DFT results

compound  space group  system  functional  remark  result
Sn5SSe2Te2  Imm2  (100)-plane biaxial strain: +2%  PBEsol  -  longest distance from S to its first shell of neighbours 3.120 Å; strain normal to the (100) plane -1.307 %
W3V2C2N3  Pm  (001)-plane biaxial strain: -1.5%  LDA  doubtful  energy relative to the unstrained cell 12.91 meV/atom
NiPt3Hf4Ge4  R3m  -  MACE-MPA-0 (machine-learned potential)  -  formation energy -0.9 eV/atom
NbVN2  Ama2  -  r2SCAN  doubtful: it includes the strain energy of another functional's geometry  energy relative to the P-6m2 order -19.24 meV/atom
Cs2Pb2Cl3IBr2  Pmm2  +1% biaxial strain in the (001) plane  PBEsol  -  hole mass (harmonic mean over directions) 0.193 m_e; energy relative to the unstrained cell 1.106 meV/atom; mean in-plane stress, positive in tension 0.445 GPa
Zr3Hf3CN5  Cm  -  TPSS  -  density of states within about 0.4 eV of the Fermi level 0.257 states/eV per atom
Cu3Pt  R-3m  -  PBEsol  -  density of states within about 0.2 eV of the Fermi level 0.337 states/eV per atom; mean Fermi velocity 8.568 10⁵ m/s
YCrO3  Pnma  +3.6% shear strain between [100] and [001]  PBE  not the ground state  net magnetic moment 0.6 μB/atom
Li4Fe4As3Bi  P4mm  -  MACE-MPA-0 (machine-learned potential)  -  volume 16 Å³/atom
CdO  Fm-3m  uniaxial [110] strain of +0.8%  PBE  -  energy relative to the unstrained cell 0.288 meV/atom; uniaxial stress, positive in tension 0.938 GPa
Zr4GeSi7  C2  same cell size and shape as Ti4GeSi7  LDA  -  density of states within about 0.4 eV of the Fermi level 0.311 states/eV per atom
Sc2YLaO6  I-42m  -  PBEsol  -  calculated band gap 3.2 eV
PbTiCSn  P3m1  at 2 GPa  rev-vdW-DF2  -  volume 21 Å³/atom
PdCo2Fe  P4mm  +3.6% (110) biaxial strain, out-of-plane dimension fixed  PET-OMat-S (machine-learned potential)  -  energy relative to the unstrained cell 34.21 meV/atom; mean in-plane stress, positive in tension 11.54 GPa
Bi2CoO4  P4_2/mbc  -  PBE+U  -  largest spin moment on one atom 2.710 μB
CuPt  P4mm  uniaxial ε_[100] = -4.5%, ε⊥ = 0  LDA  -  mean distance to the nearest neighbour 2.511 Å; shortest distance from Cu to its first shell of neighbours 2.400 Å; longest distance from Cu to its first shell of neighbours 2.725 Å